DFT results

Mo3Ta (P4/mmm), point defect Ta_{Mo}× (next to 8 Mo), 32-atom host supercell
functional: r2SCAN
N(E) within ~0.4 eV of EF: 0.496 states/eV per atom

Al4NiPt3Sr2 (P-4m2), point defect Al_{Sr}×, 30-atom supercell, elemental reference states
functional: OFR2
remark: doubtful: it includes the strain energy of another functional's geometry
ΔEf: 2.29 eV

Rh5Zn (P4/mmm)
functional: SevenNet-0 (machine-learned potential)
bulk modulus: 194 GPa

AlCr3Hf2 (R-3m), point defect Ge_{Al}, 1-in-4 replacement
functional: r2SCAN
energy of substitution: -0.61 eV

KCrSeTe (R3m), (11-20) surface, 7.9 Å film
functional: HSE06
IP: 4.30 eV

Ga2O4Sn (Ama2), point defect N_{O} (site 1 of 3), 1-in-24 replacement
functional: r2SCAN
total spin moment ms of the cell: 1 Bohr magnetons
largest atomic spin magnetic moment: 0.374 Bohr magnetons

CaNiN (P42/mmc), Co substituting for Ni, 1 in 8
functional: r2SCAN+rVV10
N(E) within ~0.4 eV of EF: 0.438 states/eV per atom
spin polarisation near the Fermi level: 7.70 %
largest atomic spin magnetic moment: 1.204 Bohr magnetons

Mo3Zn2N (P4132)
functional: r2SCAN
formation energy from the elements: -0.20 eV atom⁻¹

Ag2CaO4 (I4_1/a)
functional: PBEsol
computed widest DOS gap near the Fermi level EF: 1.102 eV
computed ε(lowest unoccupied) − ε(highest occupied): 1.102 eV

AlGdPd, thin film exposing the (10-10) face, approximately 12 Å thick, with Lu on the outermost Gd sites
functional: HSE06
computed band gap: 0.00 eV

Sr2SnO4 (distrontium stannate) (P4_2/ncm), point defect P_{Sn}, 1-in-4 replacement
functional: PBEsol
remark: doubtful: two programs disagree under PBEsol
energy of substitution: 0.73 eV

(100)-oriented Co2Rh surface (P4/nmm), 3.9 Å thick film
functional: HSE06
remark: doubtful: it includes the strain energy of another functional's geometry
surface energy γ: 2.08 J/m²

O5PRh (C2/c), point defect V_{O}× (site 1 of 3), 28-atom host supercell
functional: r2SCAN
N(E) within ~0.4 eV of EF: 0.350 states/eV per atom
spin polarisation near the Fermi level: -40.14 %
total spin moment ms of the cell: 3.992 Bohr magnetons
largest atomic spin magnetic moment: 0.689 Bohr magnetons

GaPt4Sn (P4/mmm)
functional: PBEsol
N(E) within ~0.4 eV of EF: 0.351 states/eV per atom

GdCu, (110) film, about 12 Å thick, with Mg for the outermost Cu
functional: PBEsol
mean nearest-neighbour (NN) spacing: 2.989 Å
thickness excluding van der Waals radii: 11.98 Å
distance from a substituent to the closest unsubstituted atom of the slab: 3.250 Å

LaNiSb2 (P4/nmm), point defect Sb_{Ni}×, 32-atom supercell, elemental reference states
functional: HSE06
remark: doubtful: it includes the strain energy of another functional's geometry
ΔEf: 2.19 eV

(010)-oriented Mo2N3 surface (Cm), 17.1 Å thick film
functional: HISS
remark: doubtful: the gap is so narrow that the bands may be crossed or inverted
computed direct band gap: 0.403 eV

Zr2TaSe6 (R-3), sheet, 1 layer
functional: LDA
remark: doubtful: the average over energy may be far from the value at the Fermi level itself, and can even change the other way
N(E) within ~0.2 eV of EF: 0.447 states/eV per atom

Ag2BaGa4Pd (R-3m)
functional: r2SCAN+D3(BJ)-ATM
N(E) within ~0.2 eV of EF: 0.394 states/eV per atom

(001)-oriented AuSn surface (Pnma), 11.1 Å thick film
functional: PBEsol
mean nearest-neighbour (NN) spacing: 2.801 Å
slab thickness d between the centres of the outermost atoms: 9.171 Å
shortest interatomic distance d_min: 2.769 Å

(001)-oriented Mo8TaW3 surface (Immm), 14.2 Å thick film
functional: HSE06
remark: doubtful: it includes the strain energy of another functional's geometry
surface energy γ: 3.82 J/m²

CaCuSn (Pnma), point defect In_{Sn}, 1-in-8 replacement
functional: r2SCAN+SOC
remark: doubtful: it includes the strain energy of another functional's geometry
energy of substitution: 0.38 eV

As7Ga8P (Fmm2), point defect As_{Ga}× (site 2 of 4), 32-atom host supercell
functional: HISS
computed widest DOS gap near the Fermi level EF: 0.658 eV
computed ε(lowest unoccupied) − ε(highest occupied): 0.658 eV

MoTa3 (P4/nmm)
functional: PBEsol+DMFT
maximum PM-phase persistent d-shell moment: 0.127 Bohr magnetons
instantaneous d-shell moment (maximum over sites): 1.715 Bohr magnetons